Task: estimate the r²SCAN result for ZrBi2Cu2O4SeS (space group #63).
Answer: conduction-band effective mass 0.24 m0

Q: What does r²SCAN give for RbBrCl2 (space group #166)?
A: The conduction-band effective mass is 1.15 m0.